Calculated properties

When the (010) surface of Pt5PdGe2Si (space group Amm2) (17.1 Å film) is calculated with DFT-r2SCAN, the vacuum work function is 5.01 eV.